crystal; symmetry; case; method; remark; result
beta-Si3N4; P63/m; Hg on Si's site, charge +1, spin 3/2, about C1 symmetry, nucleus: Si with 4 N at 1.71 to 1.74 Å, 1.74 Å from the atom with the most spin, the higher in isotropic coupling's size of 2 such; DD-PBE0 on HSE06 geometries; the ground state is unsure; spin-up minus spin-down electron count in the atom's Voronoi cell 0.000 electrons
[Co(C3H4N2)2(H2O)4]²⁺(aq) ⇌ [Co(C3H4N2)2(OH)(H2O)3]⁺(aq) + H⁺(aq); -; ligand, in any protonation state: pyrazole; ωB97M-V/SMD//B3LYP-D4 with no outer waters and a literature proton hydration energy; "this method missed its lab check; the method's mean absolute error on like measurements is 4.1 log units"; "acid dissociation exponent at 25 °C 8.9; standard Gibbs free energy of reaction at 25 °C 51.0 kJ mol⁻¹"
one adsorbed Ir atom on an Au(111) substrate; -; -; RPBE; "the same calculation in r2SCAN+rVV10 missed its lab check on barriers; functionals disagree on its spin"; "E_a for hopping along the fast-diffusion direction 0.118 eV; surface exchange barrier 0.422 eV"
rutile SnO2; P42/mnm, tetragonal; point defect Cd_Sn, μ_tot(q = +1) = 3 μB, μ_tot(q = 0) = 2 μB, q = 0 in a metastable atomic configuration; HSE06; -; "trap level E_t − E_v (+/0) 0.54 eV; trap depth E_c − E_t (+/0) 2.32 eV"
amorphous indium tin zinc oxide (In:Sn:Zn = 1:1:1 in atomic ratio) with interstitial hydrogen; -; electron chemical potential at the CBM, ½H2 as the reservoir; r²SCAN; "a learned potential made the glass; not checked against measurements"; "standard deviation of the formation energy over sites, charge state +1 0.18 eV; SD over sites of the formation energy E_f in the -1 charge state (non-hydride configurations excluded at -1) 0.52 eV"
splitting of surface-bound SiH4 into adsorbed SiH3 and one hydrogen adatom on the silicon-terminated (112) face of tetragonal WSi2 precovered with 16.9 fluorine atoms per square nanometer; -; surface cell area 1.24 nm²; harmonic transition-state theory on optB88-vdW//rev-vdW-DF2; "the same calculation in rev-vdW-DF2 missed its lab check on clean surfaces' barriers; the surface itself rearranges; the layer has a lower arrangement that the search missed; the layer rearranges into a higher form than its reference, and a lower one may exist; may include a further rebuilding of the surface"; "log₁₀ of the forward rate constant k_f (s⁻¹) at 200 °C -8.2; log₁₀ of the forward rate constant k_f (s⁻¹) at 300 °C -4.9; log₁₀ of the forward rate constant k_f (s⁻¹) at 400 °C -2.6"
Ir; Fm-3m; Mn on Ir's site at the 1/2⟨110⟩ 60° dislocation, Burgers vector 1/2⟨110⟩, line along ⟨110⟩, glide plane (111), one defect per 8.1 Å of line; GGA-PBEsol; -; distance r from the core center, most stable site 1.6 Å
AlN; P63mc, hexagonal; substitutional Sc on the Al site at a mixed-type threading dislocation with b = a + c, 1/3⟨11-23⟩(1-100) slip system, dislocation line along [0001], lowest-energy core configuration found, 1 defect per 10.0 Å of dislocation length; r²SCAN; "this method missed its lab check in Si; may not be converged with the cell's size"; defect–dislocation binding energy for q = 0, positive for attraction 1.49 eV
organosilicate glass (SiCOH) with CH2 as a quarter of its bridges (modelled as Si32C16O48H32); -; reaction Si-C + CH3OH → Si-OCH3 + H-C of one molecule with one Si-C bond, at one 1.86 Å bond picked as typical, with the attacked Si bonded to 2 O and 2 C, and the leaving C to 2 H and 2 Si at angles of 108°, 110° and 118° to the bond, at the transition state; r2SCAN+rVV10; the glass is a bond-switching model; "net atomic charge on the attacked Si (Bader) 3.06 e; partial charge (Bader) on the leaving C -1.22 e; Bader charge of the oxygen from the molecule -1.29 e; partial charge (Bader) on the transferred H 0.39 e"
α-quartz SiO2(10-10) with 7.6 vicinal silanols per nm²; -; etch step (*O)3Si(OH) + HCl(g) → (*O)2SiCl(OH) + *OH (HCl breaking the Si-O back bond), 1.31 nm² cell; HSE06-D3(BJ)//r2SCAN+rVV10 with a ωB97M-V cluster correction; not checked against measurements; "E_ads = E(surface + reactant) − E(surface) − E(reactant) -0.40 eV; energy of the product state with respect to the non-interacting reactants 1.08 eV"
in-plane migration of the substitutional Ru plus Al-site vacancy pair along the Σ3 (112)[1-10] symmetric tilt boundary of RhAl with the CsCl structure; -; -; RPBE; "not checked against measurements; the defect's lowest form includes an antisite, and might come apart; a path might leave an antisite behind; not relaxed in its magnetic state; a lower path may exist"; "lowest-direction migration energy relative to bulk -0.55 eV; migration barrier in the easiest direction minus the bulk's, plus the segregation energy -1.55 eV"
InP (F-43m) with Ca on 3.12% of the In sites (6.1×10²⁰ cm⁻³); -; periodic array of neutral dopants, at the undoped r2SCAN+rVV10 lattice, no spin-orbit coupling; HSE06 on r2SCAN geometries; not checked against measurements; "Fermi level depth below the valence band maximum (undoped host, rigid-band approximation, same hole concentration) 0.182 eV; density of states at the Fermi energy for a rigid-band model of the pristine host with equal hole density 5.1e+21 per eV per cm³"
intermediate in the aqueous cleavage of the Si-C bond of SiF3-CH2SiH3 (a cluster model of SiC or SiCO) by OH⁻ with N(CH3)4⁺; -; "3 further explicit waters, etchant at 1 mol/L, its parts already together, associative path; at this point: adduct"; B3LYP-D4/C-PCM; -; "length of the Si–C bond to the leaving group 1.869 Å; new Si–O bond length 1.683 Å; new bond–leaving group bond angle 124 degrees"
hydroxylated (-111) surface of monoclinic HfO2 with 2.3 terminal OH/nm² and 2.3 bridging OH/nm²; -; "band of the bend of OH bonded to two Hf (the lower in wavenumber of 2 such; one mode per cell) at the reacting site before the step O-H* + GaEt3 → O-GaEt2* + C2H6, cell area 1.3 nm²"; rev-vdW-DF2; such values missed their lab check in r2SCAN+rVV10; ω_harm 947 cm^-1
amorphous InZnO_x (In/Zn = 1/1); -; "In atom (bonded to 6 O; 3.89 Å from the defect) at interstitial H (charge +1; as a hydroxyl; nearest metals Zn at 2.5 Å, Zn at 2.5 Å, Zn at 2.5 Å, In at 2.7 Å and In at 2.8 Å)"; LAK on r2SCAN geometries; "such values missed their lab check, which had only other elements; a learned potential made the glass; includes a lasting rearrangement of the glass"; C_Q(¹¹⁵In) -78 MHz
SiCl2CH3 on the Mo/Si-terminated (110) surface of tetragonal MoSi2; -; -; RPBE//rev-vdW-DF2; the same calculation in rev-vdW-DF2 missed its lab check; formation energy relative to CH4(g), SiH4(g), HCl(g) and H2(g) -1.51 eV
the gas-phase protolysis Ta(CH3O)3(OH)2 + H2O → Ta(CH3O)2(OH)3 + CH3OH; -; -; ωB97X-D3(BJ); -; "S(products) − S(reactants) at 298 K and 1 bar 5.2 J/(mol K); zero-point energy correction to the reaction enthalpy 4.0 kJ mol⁻¹"
Ta(CH3O)4(NH2)* → Ta(CH3O)3(NH2)* + CH3O* on TaN(10-11) (ε phase, N-term.); -; -; harmonic transition-state theory on optB88-vdW//rev-vdW-DF2; "the same calculation in rev-vdW-DF2 missed its lab check on barriers; a bond is so stretched that an adsorbate may be little more than its pieces"; "log₁₀ of the forward rate constant k_f (s⁻¹) at 200 °C 12.3; log₁₀ of the forward rate constant k_f (s⁻¹) at 300 °C 12.3; log₁₀ of the forward rate constant k_f (s⁻¹) at 400 °C 12.4"
a-SiC:H with 42 at.% H (modeled as Si40C44H60); -; reaction Si-Si + HBr → Si-Br + H-Si of one molecule with one Si-Si bond, one representative bond, r = 2.31 Å, attacked atom Si (neighbors H ×1, C ×2, Si ×1), leaving atom Si (neighbors C ×2, Si ×2, angles to the bond 103°/113°/114°); r2SCAN+rVV10; "not checked against measurements; the glass is a bond-switching model"; pre-reactive complex energy relative to the separated reactants (free molecule and empty glass) 0.38 eV
the aqueous cleavage of the Si-N bond of Si(NH2)2F-NHSiH3 (a cluster model of silicon nitride) by HCl; -; 3 further explicit waters, etchant at 1 mol/L, its parts already together, associative path; LC-ωPBE-D3(BJ)/SMD//B3LYP-D4; "this method missed its lab check; the change with temperature is unreliable; probably overstates the barrier, as another protonated group would leave first; another of the molecules may react from a side branch more easily; ωB97M-V's Si-N barriers are far below those from measured etch rates"; lg(k/s⁻¹) per bond from Eyring theory at 80 °C and c(preassociated etchant) = 1 mol/L 1.4
Sb interstitial in a-Al2O3; -; in charge state +1, mean value across supercells; r²SCAN; a learned potential made the glass; strain energy of the amorphous host at the migration saddle point 5.52 eV
isolated In adatom on Cl-terminated Si(100)-(2×1) (one Cl per dimer atom); -; -; rev-vdW-DF2; the same calculation in r2SCAN+rVV10 missed its lab check on metal adatoms; energy change on adsorbing an isolated atom on the surface (negative if bound) -1.742 eV
clean Ta(110) surface after uptake of 6.5 O atoms/nm²; -; reaction O(g) → O(surface), 0.92 nm² surface cell; r2SCAN+rVV10; this method missed its lab check; coverage-averaged reaction energy, 0 → this coverage -8.15 eV
Hf interstitial in a-W2C; -; initial guess: largest voids, structure relaxed, mean across sites; r²SCAN; a learned potential made the glass; "Bader charge of Hf at rest 1.71 e; atomic volume of Hf at its relaxed site from Bader analysis 12.1 Å^3; atomic magnetic moment of Hf at a local energy minimum 0 Bohr magnetons; relaxed NN distance around Hf 2.19 Å"